Simulation summary

crystal; space group; case; method; result
Na2AuF; R-3m; -; DFT (PBEsol); "density of states within about 0.2 eV of the Fermi level 0.175 states/eV per atom; mean Fermi velocity 9.088 10⁵ m/s"
LaTiNiAs2; I-4m2; constrained to the SrTiNiAs2 lattice; DFT-LDA; density of states within about 0.2 eV of the Fermi level 0.999 states/eV per atom